interstitial hydrogen in amorphous gallium zinc oxide (Ga:Zn = 1:5), 150-atom sample no. 7
functional: DD-PBE0 + transition-state theory with r²SCAN prefactors
remark: a learned potential made the glass; the activation energy is too high, to judge by measurements
log10 D_eff [cm²/s] (T = 200 °C, EF = CBM, trapping at q = -1): -15.5

interstitial hydrogen in amorphous gallium zinc oxide (Ga:Zn = 1:2), 156-atom sample no. 1
functional: HSE06 (relaxed in HSE06) + transition-state theory with r²SCAN prefactors
remark: a learned potential made the glass; the activation energy is too high, to judge by measurements
log10 D_eff [cm²/s] (T = 100 °C, EF = CBM, trapping at q = -1): -17.3
log10 D_eff [cm²/s] (T = 200 °C, EF = CBM, trapping at q = -1): -13.9
log10 D_eff [cm²/s] (T = 300 °C, EF = CBM, trapping at q = -1): -11.8
log10 D_eff [cm²/s] (T = 400 °C, EF = CBM, trapping at q = -1): -10.3

interstitial H in amorphous InGaZnO4 of low density (4.75 g/cm³), 168-atom sample no. 2
functional: r²SCAN + transition-state theory
remark: a learned potential made the glass; the activation energy is too high, to judge by measurements
log10 D_eff [cm²/s] (T = 100 °C, EF = CBM, trapping at q = -1): -21.4

interstitial H in amorphous In-Zn oxide (In:Zn = 2:1), 168-atom sample no. 5
functional: r²SCAN + transition-state theory
remark: a learned potential made the glass; the activation energy is too high, to judge by measurements
log10 diffusion coefficient (cm²/s) of the defect with charge +1 at T = 100 °C: -18.2
log10 diffusion coefficient (cm²/s) of the defect with charge +1 at T = 200 °C: -14.5
log10 diffusion coefficient (cm²/s) of the defect with charge +1 at T = 300 °C: -12.2
log10 diffusion coefficient (cm²/s) of the defect with charge +1 at T = 400 °C: -10.5

an O vacancy in amorphous In-Ga-Zn oxide (In:Ga:Zn = 3:1:1), 168-atom sample no. 6
functional: HISS + transition-state theory with r²SCAN prefactors
remark: a learned potential made the glass; not checked against measurements
log10 D_eff [cm²/s] (T = 100 °C, EF = CBM, trapping at q = 0): -26.2
log10 D_eff [cm²/s] (T = 200 °C, EF = CBM, trapping at q = 0): -20.6

interstitial hydrogen in amorphous indium silicon oxide (In:Si = 5:1), mean over samples
functional: HSE06 + transition-state theory with r²SCAN prefactors
remark: a learned potential made the glass; the activation energy is too high, to judge by measurements on In-Ga-Zn oxides
log10 D_eff [cm²/s] (T = 100 °C, EF = CBM, trapping at q = -1): -19.2
log10 D_eff [cm²/s] (T = 200 °C, EF = CBM, trapping at q = -1): -15.4
log10 D_eff [cm²/s] (T = 300 °C, EF = CBM, trapping at q = -1): -13.0
log10 D_eff [cm²/s] (T = 400 °C, EF = CBM, trapping at q = -1): -11.2

interstitial hydrogen in amorphous indium gallium oxide (In:Ga = 1:1), 180-atom sample no. 1
functional: DD-PBE0 + transition-state theory with r²SCAN prefactors
remark: a learned potential made the glass; the activation energy is too high, to judge by measurements
log10 diffusion coefficient (cm²/s) of the defect with charge +1 at T = 100 °C: -19.5
log10 diffusion coefficient (cm²/s) of the defect with charge +1 at T = 200 °C: -15.5
log10 diffusion coefficient (cm²/s) of the defect with charge +1 at T = 300 °C: -13.0
log10 diffusion coefficient (cm²/s) of the defect with charge +1 at T = 400 °C: -11.4

a-In-Ga-Zn-O (In:Ga:Zn = 10:1:1) containing an H_i defect, mean over samples
functional: HSE06 (relaxed in HSE06) + transition-state theory with r²SCAN prefactors
remark: a learned potential made the glass; the activation energy is too high, to judge by measurements
log10 diffusion coefficient (cm²/s) of the defect with charge +1 at T = 100 °C: -19.3
log10 diffusion coefficient (cm²/s) of the defect with charge +1 at T = 200 °C: -15.5
log10 diffusion coefficient (cm²/s) of the defect with charge +1 at T = 300 °C: -13.0

an O vacancy in amorphous In-Ga-Zn oxide (In:Ga:Zn = 2:3:1), 174-atom sample no. 4
functional: HSE06 + transition-state theory with r²SCAN prefactors
remark: a learned potential made the glass; not checked against measurements; corrected for the glass's own relaxation
log10 D_eff [cm²/s] (T = 100 °C, EF = CBM, trapping at q = 0): -17.4
log10 D_eff [cm²/s] (T = 200 °C, EF = CBM, trapping at q = 0): -13.9
log10 D_eff [cm²/s] (T = 300 °C, EF = CBM, trapping at q = 0): -11.7
log10 D_eff [cm²/s] (T = 400 °C, EF = CBM, trapping at q = 0): -10.1

a-In-Ga-Zn-O (In:Ga:Zn = 1:1:2) containing an H_i defect, 162-atom sample no. 4
functional: HISS + transition-state theory with r²SCAN prefactors
remark: a learned potential made the glass; the activation energy is too high, to judge by measurements
log10 diffusion coefficient (cm²/s) of the defect with charge +1 at T = 100 °C: -21.2
log10 diffusion coefficient (cm²/s) of the defect with charge +1 at T = 200 °C: -17.2
log10 diffusion coefficient (cm²/s) of the defect with charge +1 at T = 300 °C: -14.5
log10 diffusion coefficient (cm²/s) of the defect with charge +1 at T = 400 °C: -12.7

a-In-Ga-Zn-O (In:Ga:Zn = 1:2:1) containing an H_i defect, 171-atom sample no. 6
functional: HSE06 + transition-state theory with r²SCAN prefactors
remark: a learned potential made the glass; the activation energy is too high, to judge by measurements
log10 diffusion coefficient (cm²/s) of the defect with charge +1 at T = 100 °C: -13.9
log10 diffusion coefficient (cm²/s) of the defect with charge +1 at T = 200 °C: -11.5
log10 diffusion coefficient (cm²/s) of the defect with charge +1 at T = 300 °C: -9.9
log10 diffusion coefficient (cm²/s) of the defect with charge +1 at T = 400 °C: -8.8

a-In-Al-Zn-O (In:Al:Zn = 3:1:2) containing an H_i defect, mean over samples
functional: HISS + transition-state theory with r²SCAN prefactors
remark: a learned potential made the glass; the activation energy is too high, to judge by measurements on In-Ga-Zn oxides
log10 diffusion coefficient (cm²/s) of the defect with charge +1 at T = 100 °C: -19.4
log10 diffusion coefficient (cm²/s) of the defect with charge +1 at T = 200 °C: -15.5
log10 diffusion coefficient (cm²/s) of the defect with charge +1 at T = 300 °C: -13.0
log10 diffusion coefficient (cm²/s) of the defect with charge +1 at T = 400 °C: -11.3

interstitial H in amorphous In-Ga-Zn oxide (In:Ga:Zn = 1:1:4), 156-atom sample no. 4
functional: DD-PBE0 + transition-state theory with r²SCAN prefactors
remark: a learned potential made the glass; the activation energy is too high, to judge by measurements
log10 diffusion coefficient (cm²/s) of the defect with charge +1 at T = 100 °C: -14.6
log10 diffusion coefficient (cm²/s) of the defect with charge +1 at T = 200 °C: -11.9
log10 diffusion coefficient (cm²/s) of the defect with charge +1 at T = 300 °C: -10.1
log10 diffusion coefficient (cm²/s) of the defect with charge +1 at T = 400 °C: -8.9

interstitial H in amorphous Sn-Zn oxide (Sn:Zn = 1:1), 155-atom sample no. 2
functional: HSE06 + transition-state theory with r²SCAN prefactors
remark: a learned potential made the glass; the activation energy is too high, to judge by measurements on In-Ga-Zn oxides
log10 diffusion coefficient (cm²/s) of the defect with charge +1 at T = 100 °C: -17.1
log10 diffusion coefficient (cm²/s) of the defect with charge +1 at T = 200 °C: -13.9
log10 diffusion coefficient (cm²/s) of the defect with charge +1 at T = 300 °C: -11.9
log10 diffusion coefficient (cm²/s) of the defect with charge +1 at T = 400 °C: -10.5

interstitial hydrogen in amorphous gallium zinc oxide (Ga:Zn = 1:1), mean over samples
functional: r²SCAN + transition-state theory
remark: a learned potential made the glass; the activation energy is too high, to judge by measurements
log10 D_eff [cm²/s] (T = 100 °C, EF = CBM, trapping at q = -1): -16.2

a-In-Ga-Zn-O (In:Ga:Zn = 5:1:3) containing an H_i defect, mean over samples
functional: r²SCAN + transition-state theory
remark: a learned potential made the glass; the activation energy is too high, to judge by measurements
log10 D_eff [cm²/s] (T = 100 °C, EF = CBM, trapping at q = -1): -18.8
log10 D_eff [cm²/s] (T = 200 °C, EF = CBM, trapping at q = -1): -15.1
log10 D_eff [cm²/s] (T = 300 °C, EF = CBM, trapping at q = -1): -12.7

a-In-Si-Zn-O (In:Si:Zn = 3:1:2) containing an H_i defect, 145-atom sample no. 1
functional: r²SCAN + transition-state theory
remark: a learned potential made the glass; the activation energy is too high, to judge by measurements on In-Ga-Zn oxides
log10 diffusion coefficient (cm²/s) of the defect with charge +1 at T = 100 °C: -19.3
log10 diffusion coefficient (cm²/s) of the defect with charge +1 at T = 200 °C: -15.5
log10 diffusion coefficient (cm²/s) of the defect with charge +1 at T = 300 °C: -13.1
log10 diffusion coefficient (cm²/s) of the defect with charge +1 at T = 400 °C: -11.4

interstitial hydrogen in amorphous indium gallium oxide (In:Ga = 3:1), 180-atom sample no. 6
functional: HISS + transition-state theory with r²SCAN prefactors
remark: a learned potential made the glass; the activation energy is too high, to judge by measurements
log10 diffusion coefficient (cm²/s) of the defect with charge +1 at T = 100 °C: -16.3

interstitial hydrogen in amorphous indium gallium oxide (In:Ga = 2:1), 180-atom sample no. 6
functional: HSE06 + transition-state theory with r²SCAN prefactors
remark: a learned potential made the glass; the activation energy is too high, to judge by measurements
log10 diffusion coefficient (cm²/s) of the defect with charge +1 at T = 300 °C: -13.2

interstitial hydrogen in amorphous tin zinc oxide (Sn:Zn = 1:2), 154-atom sample no. 2
functional: r²SCAN + transition-state theory
remark: a learned potential made the glass; the activation energy is too high, to judge by measurements on In-Ga-Zn oxides
log10 D_eff [cm²/s] (T = 100 °C, EF = CBM, trapping at q = -1): -14.4
log10 D_eff [cm²/s] (T = 200 °C, EF = CBM, trapping at q = -1): -11.4
log10 D_eff [cm²/s] (T = 300 °C, EF = CBM, trapping at q = -1): -9.5
log10 D_eff [cm²/s] (T = 400 °C, EF = CBM, trapping at q = -1): -8.3

interstitial hydrogen in amorphous indium silicon oxide (In:Si = 14:1), mean over samples
functional: HSE06 (relaxed in HSE06) + transition-state theory with r²SCAN prefactors
remark: a learned potential made the glass; the activation energy is too high, to judge by measurements on In-Ga-Zn oxides
log10 diffusion coefficient (cm²/s) of the defect with charge +1 at T = 100 °C: -17.8
log10 diffusion coefficient (cm²/s) of the defect with charge +1 at T = 200 °C: -14.4
log10 diffusion coefficient (cm²/s) of the defect with charge +1 at T = 300 °C: -12.1
log10 diffusion coefficient (cm²/s) of the defect with charge +1 at T = 400 °C: -10.5

a-In-Ga-Zn-O (In:Ga:Zn = 4:1:1) containing an H_i defect, mean over samples
functional: HSE06 (relaxed in HSE06) + transition-state theory with r²SCAN prefactors
remark: a learned potential made the glass; the activation energy is too high, to judge by measurements
log10 diffusion coefficient (cm²/s) of the defect with charge +1 at T = 100 °C: -18.7
log10 diffusion coefficient (cm²/s) of the defect with charge +1 at T = 200 °C: -15.0
log10 diffusion coefficient (cm²/s) of the defect with charge +1 at T = 300 °C: -12.6
log10 diffusion coefficient (cm²/s) of the defect with charge +1 at T = 400 °C: -10.9

interstitial H in amorphous In-Sn oxide (In:Sn = 9:1), 153-atom sample no. 3
functional: HSE06 + transition-state theory with r²SCAN prefactors
remark: a learned potential made the glass; the activation energy is too high, to judge by measurements on In-Ga-Zn oxides
log10 diffusion coefficient (cm²/s) of the defect with charge +1 at T = 100 °C: -17.5
log10 diffusion coefficient (cm²/s) of the defect with charge +1 at T = 200 °C: -13.9
log10 diffusion coefficient (cm²/s) of the defect with charge +1 at T = 300 °C: -11.6
log10 diffusion coefficient (cm²/s) of the defect with charge +1 at T = 400 °C: -10.0

a-In2O3 containing one V_O, 180-atom sample no. 2
functional: HISS + transition-state theory with r²SCAN prefactors
remark: a learned potential made the glass; not checked against measurements; corrected for the glass's own relaxation
log10 diffusion coefficient (cm²/s) of the defect with charge +2 at T = 100 °C: -21.0
log10 diffusion coefficient (cm²/s) of the defect with charge +2 at T = 200 °C: -16.6
log10 diffusion coefficient (cm²/s) of the defect with charge +2 at T = 300 °C: -13.8
log10 diffusion coefficient (cm²/s) of the defect with charge +2 at T = 400 °C: -11.8